DFT results

GaSb(100) grown on YNiSb(100), lattice match 3; r2SCAN+rVV10; W_sep 1.91 J m-2; shortest nearest-neighbor distance across the interface 2.58 Å; interface dipole 0.850 eV
film of Ag on InGaP2(001); r2SCAN with HSE06 band edges (remark: this method failed a lab check: a barrier's change between two contacts on one III–V crystal; this method failed a lab check: a barrier's change between two nitrides or other such compounds on Si or Ge); Schottky barrier height for electrons 0.919 eV; Schottky barrier height for holes 0.814 eV
Pmc21 ScAlN2(100) [wurtzite (11-20)] on I-42d AgInTe2(110); r2SCAN+rVV10; W_sep 0.735 J m-2; shortest nearest-neighbor distance across the interface 2.13 Å; interface dipole -1.99 eV
L21 Pd2HfAl; r2SCAN; bulk elastic modulus 169 GPa